Computed values

## Bi1 Pd5 Se2 [I4/mmm, #139], free-standing 2D crystal, 1L nanosheet
HSE06+D3(BJ) results
electronic density of states near the Fermi level (within about 0.2 eV): 0.391 states/eV per atom

## Au4Cu2Zn3 [C2/m], (010) surface, 3.8 Å film
r²SCAN results
remark: doubtful
electronic density of states near the Fermi level (within about 0.2 eV): 0.346 states/eV per atom

## Pd1 Ru4 Si5 [P4/mmm, #123]
HISS results
electronic density of states near the Fermi level (within about 0.2 eV): 0.132 states/eV per atom

## Ti2Pt2Pd [P4/mbm], (100) surface, 7.3 Å film
r²SCAN results
electronic density of states near the Fermi level (within about 0.2 eV): 1.043 states/eV per atom

## Pt1 Ta1(110) surface [P4/nmm, #129], film thickness 7.1 Å
DFT-LDA results
remark: doubtful
electronic density of states near the Fermi level (within about 0.2 eV): 0.719 states/eV per atom

## Co1 Ru1 Sc1 Zr1 [F-43m, #216]
BEEF-vdW results
electronic density of states near the Fermi level (within about 0.2 eV): 0.514 states/eV per atom
mean Fermi velocity ⟨v_F⟩: 3.414 10⁵ m/s

## Ni2 Pt1(010) surface [Cmcm, #63], film thickness 11.0 Å
MS-B86bl results
electronic density of states near the Fermi level (within about 0.2 eV): 1.018 states/eV per atom
maximum local spin moment: 0.920 μ_B

## P1 Sr2(10-11) surface [R-3m, #166], film thickness 11.2 Å
r²SCAN results
electronic density of states near the Fermi level (within about 0.2 eV): 0.448 states/eV per atom

## Au2 Ga2 Sn1(0001) surface [P63/mmc, #194], film thickness 19.1 Å
HSE results
remark: doubtful
electronic density of states near the Fermi level (within about 0.2 eV): 0.292 states/eV per atom

## Cu1 Hf1 Pd2(100) surface [I4/mmm, #139], film thickness 5.9 Å
HISS+SOC results
electronic density of states near the Fermi level (within about 0.2 eV): 0.667 states/eV per atom

## RuB2 [Pmmn], (100) surface, 7.1 Å film
r²SCAN results
electronic density of states near the Fermi level (within about 0.2 eV): 0.299 states/eV per atom

## Rh1 V1(101) surface [P4/mmm, #123], film thickness 4.3 Å
MS-B86bl results
remark: doubtful: the cells may differ in a second way, such as a distortion that only some of them made, so their differences needn't come from the stated change
electronic density of states near the Fermi level (within about 0.2 eV): 1.688 states/eV per atom